{"compound": "nickel digermanide (NiGe2)", "space_group": "Pnnm", "system": "(110)-oriented surface, treated as non-magnetic", "method": "DFT-r2SCAN", "workfunction [eV]": 4.56}
{"compound": "Zr2NbSi2(310)", "space_group": "P4/mbm", "method": "DFT-r2SCAN", "workfunction [eV]": 4.03}
{"compound": "TaW2Mo(110)", "space_group": "Fm-3m", "method": "DFT-r2SCAN", "workfunction [eV]": 4.71}
{"compound": "La2Ni2Zn(112)", "space_group": "Immm", "system": "treated as non-magnetic", "method": "DFT-r2SCAN", "workfunction [eV]": 2.82}
{"compound": "Mn7Si2B6", "space_group": "Pmmn", "system": "(111) surface", "method": "DFT-r2SCAN", "workfunction [eV]": 4.78}
{"compound": "SmMnSi2", "space_group": "Cmcm", "system": "(150) surface", "method": "DFT-r2SCAN", "workfunction [eV]": 3.81}
{"compound": "Y6RhSe5(11-1)", "space_group": "C2/m", "method": "DFT-r2SCAN", "workfunction [eV]": 2.80}
{"compound": "NiCuSb2(010)", "space_group": "Pnnm", "system": "treated as non-magnetic", "method": "DFT-r2SCAN", "workfunction [eV]": 4.55}